First-principles data

Q: What does r²SCAN+rVV10 give for monoclinic C12H8Br2N2O2Os [Pc]?
A: The splitting of the top two valence bands is 0.05 eV.

Q: What does DFT-r2SCAN give for Ru4Rh7Pt [P-1]?
A: The NN Ru–Rh separation is 2.61 Å, the nearest-neighbour Rh–Rh distance is 2.62 Å and the NN Rh–Pt separation is 2.68 Å.